Simulation summary

| crystal | case | method | remark | result |
|---|---|---|---|---|
| amorphous In-Ga-Zn oxide (In:Ga:Zn = 2:3:1) | O atom (neighbours Zn at 1.87 Å (which has 3 O), In at 2.15 Å (5 O), In at 2.20 Å (6 O); 2.97 Å from the defect) at an O vacancy holding one H (charge 0; as H on metal; the missing O was bonded to 2 Ga and 1 Zn; nearest metals Zn at 2.1 Å, In at 2.1 Å, In at 2.5 Å, Ga at 3.2 Å and Ga at 3.6 Å) | r2SCAN | a learned potential made the glass; this form is never the stable one in HSE06 | atomic s spin population ρs in the PAW sphere 0.010 electrons; p spin population ρp inside the atom's PAW sphere 0.092 electrons |
| gallium zinc oxide (amorphous, 5 Ga per 1 Zn) | H atom (neighbours Ga at 1.62 Å (which has 3 O), Zn at 1.79 Å (3 O); nearest O at 2.58 and 2.61 Å) at an O vacancy holding one H (charge 0; as H on metal; the missing O was bonded to 2 Ga and 1 Zn; nearest metals Ga at 1.8 Å, Ga at 2.0 Å, Zn at 2.4 Å, Ga at 3.1 Å and Ga at 3.1 Å) | r2SCAN | a learned potential made the glass; this form is never the stable one in HSE06 | atomic s spin population ρs in the PAW sphere 0.002 electrons |
| a-InGaZnO4 cooled at a rate of 270 × 10¹² K/s | Ga atom (neighbours O at 1.79, 1.85, 1.87 and 1.89 Å; nearest metal Zn at 3.12 Å; 4.51 Å from the defect) at an O vacancy (charge +1; the missing O was bonded to 1 In, 1 Ga and 2 Zn; nearest metals Ga at 1.9 Å, In at 2.2 Å, Zn at 2.4 Å, Zn at 2.6 Å and Ga at 3.4 Å) | LAK on r2SCAN geometries | a learned potential made the glass; this form is never the stable one in HSE06 | atomic s spin population ρs in the PAW sphere 0.003 electrons; p spin population ρp inside the atom's PAW sphere 0.003 electrons; d spin density integrated over the atom's PAW sphere 0.001 electrons |
| amorphous In-Ga-Zn oxide (In:Ga:Zn = 1:3:6) | Ga atom (neighbours O at 1.85, 1.87 and 1.91 Å; H at 1.85 Å; nearest metal Ga at 2.72 Å; 1.8 Å from the defect) at an O vacancy holding one H (charge 0; as H on metal; the missing O was bonded to 1 Ga and 3 Zn; nearest metals Ga at 1.8 Å, Zn at 1.9 Å, Zn at 2.4 Å, Zn at 2.7 Å and Ga at 2.9 Å) | r2SCAN | a learned potential made the glass; it may ionize in a larger cell; this form is never the stable one in HSE06 | atomic s spin population ρs in the PAW sphere 0.051 electrons; p spin population ρp inside the atom's PAW sphere 0.039 electrons; d spin density integrated over the atom's PAW sphere 0.009 electrons |